Within r²SCAN+rVV10, RhSb3S8 (R-3m) is found to have a computed band gap of 0.00 eV.
Li2NbF6(10-10) surface (P-31m) (8.6-Å-thick slab) was studied in r2SCAN, where its density of states within about 0.2 eV of the Fermi level equals 1.478 states/eV per atom.